Simulation summary

crystal & symmetry & system & functional & result \\
\hline
MgLaCsTe3 & Cmcm, orthorhombic & (010) surface plane & r2SCAN+rVV10 & E_surf 0.27 J/m^2 \\
olivine-type sodium lutetium germanate & - & - & HSE & net magnetic moment μ 0.00 μB/atom \\